Calculated properties

When Ba2PtGa [P21/m] is calculated with r2SCAN (remark: metallic, and in good metals electrons carry most of the heat), the B/G is 6.45, the vl is 2.38 km/s, the S-wave velocity VS is 0.85 km/s, the average elastic wave velocity vm is 0.97 km/s, the θD is 90 K and the κ_min is 0.22 W/mK.